Simulation summary

Compound; Case; Theory; Remark; Result
CH3CH(CH3)OH adsorbed on Ir(111) precovered with 7.8 Cl per nm²; 1.03 nm² cell; r²SCAN+rVV10//rev-vdW-DF2; "the same calculation in rev-vdW-DF2 missed its lab check on clean surfaces; the layer rearranges into a higher form than its reference, and a lower one may exist; the search may have missed a lower arrangement of the layer"; "ΔE_ads (negative for stable adsorption) -0.72 eV; change in E_ads with respect to the pristine surface (positive = less strongly bound) 0.36 eV"
RuCp2 adsorbed on bare Rh(111); coverage 1.01 per nm², intact; vdW-DF2; "the same calculation in r2SCAN+rVV10 missed its lab check; partly dissociated, with a bond stretched by over 18%; at best metastable, as a reacted form is lower in r2SCAN+rVV10"; binding energy to the surface (negative if bound) -0.75 eV
Ru(acac)3 adsorbed on Ru(0001) precovered with 13.2 Al per nm²; 1.59 nm² cell, acac: acetylacetonate; rev-vdW-DF2; "this method missed its lab check on clean surfaces; the surface itself rearranges; the search may have missed a lower arrangement of the layer"; "ΔE_ads (negative for stable adsorption) -2.59 eV; change in E_ads with respect to the pristine surface (positive = less strongly bound) 0.57 eV"
BH3 adsorbed on Mo(321) precovered with 1.8 acac per nm²; 1.67 nm² cell, acac: acetylacetonate; rev-vdW-DF2; "this method missed its lab check on clean surfaces; the layer has a lower arrangement that the search missed"; ΔE_ads (negative for stable adsorption) -3.02 eV